Computed values

Within LAK on r2SCAN geometries, an O atom (neighbours Ga at 1.88 Å (which has 4 O), Zn at 1.95 Å (3 O), Zn at 2.23 Å (4 O), In at 2.23 Å (6 O); 2.42 Å from the defect) at an O vacancy (charge +1; the missing O was bonded to 2 In and 2 Zn; nearest metals Zn at 1.8 Å, Zn at 1.9 Å, In at 2.2 Å, In at 2.6 Å and Ga at 3.3 Å) in amorphous In-Ga-Zn-O (In:Ga:Zn = 2:1:2) (remark: a learned potential made the glass; it may ionize in a larger cell; this form is never the stable one in HSE06) is found to have a s contribution to the local spin moment in the PAW sphere of 0.006 electrons and a p-orbital spin population in the atom's PAW sphere of 0.044 electrons. Hf0.5Zr0.5O2 in the polar orthorhombic Pca2_1 structure with Y replacing 6.25% of the cations and O vacancies on 1.56% (compensating) and 1.56% (uncompensated) of the O sites (unstressed, disorder represented by a single Hf15Zr15Y2O62 quasirandom cell) was studied in DFT (r2SCAN) (remark: not checked against measurements), where its orientationally averaged static dielectric constant, clamped cell equals 23.9, its mean optical dielectric constant equals 5.02, its low-frequency dielectric constant along [100], the long axis, at constant strain equals 20.6, its ε_22^S (static) equals 25.1 and its static dielectric tensor component ε_33 at fixed strain, with 3 along the polar axis c equals 25.9. The reaction Hf(NMe2)4 → C8H23HfN4* + H* (by C-H scission, on the surface's metal atoms; Hf(NMe2)4 = tetrakis(dimethylamido)hafnium) at a full inhibitor layer of acetic acid (bound by AcOH → C2H3O2* + ½ H2; 5.6 per nm²) on clean (100) surface of TiN (1.78 nm² slab cell, gas phase at 10 Pa) was studied in transition-state theory on optB88-vdW//r2SCAN+rVV10 (remark: not checked against measurements; from a constrained structure, not a true saddle; its electronic state is in doubt; the final products' energy is unknown; with estimated vibrations), where its log10 of the net rate per site in s⁻¹ at 150 °C, ignoring competing reactions equals -35.0, its log10 of the net rate per site in s⁻¹ at 250 °C, ignoring competing reactions equals -29.8 and its log10 of the net rate per site in s⁻¹ at 350 °C, ignoring competing reactions equals -26.2. the Kr + Hg system (two neutral atoms in free space) (energies in the center-of-mass system, collision at zero impact parameter, lowest state found) was studied in scalar-relativistic Hartree-Fock (remark: not checked against measurements), where its distance of closest approach at 1000 eV equals 0.714 Å and its distance of closest approach at 3000 eV equals 0.520 Å. the aqueous half-reaction [RuF2(OH)2(H2O)2] + H⁺ + e⁻ ⇌ [RuF2(OH)(H2O)3] was studied in ωB97M-V/SMD//B3LYP-D4 with 12 explicit outer waters (remark: the method's mean absolute error on like measurements is 0.19 V), where its E⁰ vs. standard hydrogen electrode equals 1.14 V. Within CCSD(T)//ωB97X-D3(BJ), the gas-phase ion-pair formation e⁻ + MgEtCl → MgEt⁺ + Cl⁻ + e⁻ (remark: not checked against measurements) is found to have a thermochemical onset at 0 K of 7.77 eV. Within a collision-limit estimate on r2SCAN-D4//PBE0-D3(BJ), the gas-phase reaction Hf(NMe2)2(OH)2 → Hf(NMe2)(OH)2 + NMe2 (remark: not checked against measurements) is found to have an upper limit of log10 k∞ (k∞ in s⁻¹) at 200 °C of -19.6, an upper limit of log10 k∞ (k∞ in s⁻¹) at 300 °C of -13.0 and an upper limit of log10 k∞ (k∞ in s⁻¹) at 400 °C of -8.3. cyclo[CCCHCHCH]* → CCHCHCHC* on Rh(211) was studied in rev-vdW-DF2, where its breaking C–C bond length in the transition state equals 1.85 Å, its transition-state imaginary-mode wavenumber with immobile slab atoms, sign dropped equals 286 cm-1, its transition-state net Bader charge of the adsorbate equals -0.59 e and its ZPE correction to the forward barrier equals -0.07 eV.